Simulation summary

| compound | symmetry | case | method | result |
|---|---|---|---|---|
| TiV₄Mo₃ intermetallic | P4/mmm | - | DFT-LDA | density of states within about 0.4 eV of the Fermi energy 1.266 states/eV per atom |
| ordered CuInS₁.₅Te₀.₅ | C2 | I_{S} (site 1 of 2), 16.7% I substitution | r²SCAN | unit-cell parameter a 13.11 Å; b-axis lattice constant 5.844 Å; lattice parameter c 5.793 Å; average distance from the dopant site to its 4 nearest neighbors 2.918 Å; atomic volume change ΔΩ/Ω0 7.518 % |
| ordered ScSe₀.₅S₀.₅ | R3m | (112̄0) face, t_film = 5.5 Å | WC | E_vac − EF 3.37 eV |
| Zr₆N₂O | Pnnm | (001) face, t_film = 14.6 Å | HSE | density of states within about 0.2 eV of the Fermi energy 0.430 states/eV per atom |